Simulation summary

PBE0-D3(BJ)//ωB97X-D3(BJ) predicts that the reactant complex of the gas-phase ligand exchange Cu(acac)2 + BH3 → CuH(acac) + BH2OC(CH3)(CHC(CH3)(O)) (doublet; acac: acetylacetonate) (remark: not checked against measurements) has a H(298 K) − ΣH(free reactants, 298 K) of -87.8 kJ mol⁻¹. ωB97M-V//ωB97X-D3(BJ) predicts that the product complex of the gas-phase ligand exchange Ti(CH3)2Cp2 + AlH3 → TiH(CH3)Cp2 + AlH2(CH3) (spin-zero state) (remark: not checked against measurements) has a H(298 K) − ΣH(free reactants, 298 K) of -118.7 kJ mol⁻¹. PBE0-D3(BJ)//ωB97X-D3(BJ) predicts that the product complex of the gas-phase ligand exchange Ga(C2H5)3 + SiH2Cl2 → Ga(C2H5)2Cl + SiH2ClCH2CH3 (singlet) (remark: not checked against measurements) has a H(298 K) − ΣH(free reactants, 298 K) of -111.7 kJ mol⁻¹. r2SCAN-D4//ωB97X-D3(BJ) gives the pre-reaction complex of the gas-phase ligand exchange TaCl5 + SiH(CH3)3 → TaHCl4 + SiCl(CH3)3 (spin-zero state) (remark: not checked against measurements) a H(298 K) − ΣH(free reactants, 298 K) of -43.7 kJ mol⁻¹.